At the one-shot HSE06 on r²SCAN+rVV10 orbitals and geometries level, free-standing TiO₂ in the rutile structure (P42/mnm, (110) slab, thickness = 6 cation layers) (2×1 cell with bare faces: 2 Nd substituted for Ti, 1 V_O, 38 Å² cell, dopant layer = 2nd cation layer from the surface) (remark: not checked against measurements) shows a solution energy (taking up hexagonal Nd2O3 and giving off rutile TiO2) of 0.483 eV per Nd. At the PBEsol ΔSCF on r²SCAN geometries level, Nb(Zr)-Va(O) in monoclinic ZrO₂ (space group P2₁/c, monoclinic) (charge +1, on the O site with 3 Zr at 2.05 to 2.16 Å, atom: O with 1 Nb at 1.90 Å and 2 Zr at 2.15 to 2.28 Å, 1.9 Å from the defect) (remark: such values missed their lab check) shows a core-level O 1s binding-energy shift (relative to the same site in the perfect crystal) of 0.72 eV and a core-level O 1s binding-energy shift (relative to the mean over O's sites in the perfect crystal) of 0.49 eV. According to HSE06 ΔSCF on r²SCAN+rVV10 geometries, an O atom (bonded to C, and to Ti of the surface) of intact adsorbed EtCOOH on hydroxylated anatase TiO2(001), with 4.7 terminal OH per nm² (coverage 0.78 per nm²) (remark: not checked against measurements; the real surface's full reconstruction is left out) has a core-level O 1s binding-energy shift (relative to O bonded to C in gaseous EtCOOH) of -0.26 eV. At the DFT-r2SCAN level, polar orthorhombic (Pca21) HfO₂ with Lu on 6.25% of the cation sites and compensating vacancies on 1.56% of the O sites ((111) film biaxially strained by 0%, one Hf₃₀Lu₂O₆₃ SQS, P reversal in 32 f.u., lowest path found, path unconstrained) (remark: not checked against measurements) shows a switching barrier of 46.4 meV per formula unit. According to LC-ωPBE-D3(BJ)/SMD//B3LYP-D4 with no outer waters and a literature proton hydration energy, the aqueous equilibrium [Ru(C2H4NO2)(H2O)4]⁺ ⇌ [Ru(C2H4NO2)(OH)(H2O)3] + H⁺ (ligand, in any protonation state: glycinate) (remark: the same calculation in ωB97M-V/SMD missed its lab check; the method's mean absolute error on like measurements is 4.1 log units) has a pKa at 25 °C of 13.9. At the ωB97M-V//ωB97X-D3(BJ) level, gaseous TaF4(NiPr2) (name: (diisopropylamido)tetrafluorotantalum) (remark: the ion is at best metastable) shows a change in the cation's energy on relaxing from the neutral's geometry of -1.07 eV. According to r²SCAN on HSE06 geometries, Mg(Ga)-Sn(Ga) in beta-Ga₂O₃ (charge +1, spin 1/2, on the Ga site with 6 O at a mean 2.00 Å and the Ga site with 6 O at a mean 2.00 Å, about C1 symmetry, nucleus: O with 2 Ga at 1.92 to 2.09 Å and 1 Mg at 2.12 Å, with the most spin) (remark: in a test radical the isotropic part was over 25% off the all-electron value) has an isotropic ¹⁷O hyperfine coupling a of -89.6 MHz and an axial ¹⁷O hyperfine coupling b (A∥ = a + 2b) of -109 MHz. At the r²SCAN+rVV10 level, one Ar atom in amorphous InGaZnO4 (at one cell's bottleneck, centred 0.75 Å from the nearest atom of the undisturbed glass, closest contact Ar to In 2.70 Å) (remark: a learned potential made the glass; bonds of the glass change; the gas only turns or shifts at the saddle; a lower path may be missing) shows a length of the hop over the barrier of 0.4 Å, a largest net move of an atom of the glass in the hop over the barrier of 2.4 Å, a barrier of that single hop from its shallower side (at coarser settings) of 1.12 eV and a barrier of that single hop from its deeper side (at coarser settings) of 1.49 eV.